First-principles data

DFT-r2SCAN predicts that Ag4Se3S [Pm] has a crystallographic density Dx of 6.796 g/cm³, an average nearest-neighbour interatomic distance of 2.525 Å, a lattice constant a of 6.757 Å, a lattice parameter b of 3.761 Å, a unit-cell edge length c of 7.334 Å and a β (conventional cell) of 113.3 degrees.
DFT-r2SCAN predicts that TaAu [Cmme, orthorhombic] has a crystallographic density Dx of 17.83 g/cm³, an average nearest-neighbour interatomic distance of 2.831 Å, a lattice constant a of 3.825 Å, a lattice parameter b of 4.259 Å, a unit-cell edge length c of 8.644 Å and a mean bond length between the Ta site and its 12 nearest neighbours of 2.923 Å.
DFT-PBEsol gives In3AlSb4 [I-42m, tetragonal] a crystallographic density Dx of 5.369 g/cm³, an average nearest-neighbour interatomic distance of 2.732 Å, a lattice constant a of 6.429 Å, a unit-cell edge length c of 12.85 Å and a mean bond length between the Sb site and its 4 nearest neighbours of 2.784 Å.
DFT-r2SCAN predicts that BaLaCuSe4 [I4mm, tetragonal] has a crystallographic density Dx of 6.109 g/cm³, an average nearest-neighbour interatomic distance of 2.759 Å, a lattice constant a of 4.468 Å, a unit-cell edge length c of 17.86 Å and an average distance from the Se site to its first coordination shell of 2.650 Å.
DFT-r2SCAN predicts that In4PSb3 [P-4m2, tetragonal] has a crystallographic density Dx of 5.440 g/cm³, an average nearest-neighbour interatomic distance of 2.748 Å, a lattice constant a of 4.524 Å, a unit-cell edge length c of 12.76 Å and a mean bond length between the In site and its 4 nearest neighbours of 2.770 Å.
DFT-r2SCAN predicts that VMoIrAu [Pmmm, orthorhombic] has a crystallographic density Dx of 15.06 g/cm³, an average nearest-neighbour interatomic distance of 2.707 Å, a lattice constant a of 3.804 Å, a lattice parameter b of 3.852 Å, a unit-cell edge length c of 4.035 Å and a mean bond length between the Au site and its 12 nearest neighbours of 2.756 Å.
DFT-r2SCAN gives Ga2Te3 [I41md] a crystallographic density Dx of 4.850 g/cm³, an average nearest-neighbour interatomic distance of 2.603 Å, a lattice constant a of 7.748 Å, a unit-cell edge length c of 11.91 Å and a mean bond length between the Ga site and its 4 nearest neighbours of 2.645 Å. Measurements on Ga2Te3 (sphalerite, F-43m) find a density of 5.75 g/cm³.
DFT-r2SCAN gives Ta2Ru3Al [P4/mmm, tetragonal] a crystallographic density Dx of 12.84 g/cm³, an average nearest-neighbour interatomic distance of 2.676 Å, a lattice constant a of 3.116 Å, a unit-cell edge length c of 9.219 Å and a mean bond length between the Ta site and its 14 nearest neighbours of 2.877 Å.
DFT-r2SCAN gives D019 YMg3 a crystallographic density Dx of 2.680 g/cm³, an average nearest-neighbour interatomic distance of 3.207 Å, a lattice constant a of 6.699 Å, a unit-cell edge length c of 5.161 Å and a mean bond length between the Mg site and its 12 nearest neighbours of 3.281 Å.
DFT-PBEsol gives SO2 [Fdd2, orthorhombic] a crystallographic density Dx of 1.723 g/cm³, an average nearest-neighbour interatomic distance of 1.449 Å, a lattice constant a of 10.02 Å, a lattice parameter b of 11.92 Å, a unit-cell edge length c of 4.133 Å and a mean bond length between the S site and its 4 nearest neighbours of 2.098 Å. As measured, SO2 (phase not stated) has a density of 1.9 g/cm³.
DFT-r2SCAN gives SnCdZnO3 [P-3m1, trigonal] a crystallographic density Dx of 7.414 g/cm³, an average nearest-neighbour interatomic distance of 2.295 Å, a lattice constant a of 3.269 Å, a unit-cell edge length c of 16.67 Å and a mean bond length between the Sn site and its 6 nearest neighbours of 2.509 Å.
DFT-r2SCAN gives Mg4InGaSb2N8 [Pm] a crystallographic density Dx of 4.944 g/cm³, an average nearest-neighbour interatomic distance of 2.014 Å, a lattice constant a of 5.408 Å, a lattice parameter b of 6.697 Å, a unit-cell edge length c of 5.911 Å and a β (conventional cell) of 90.05 degrees.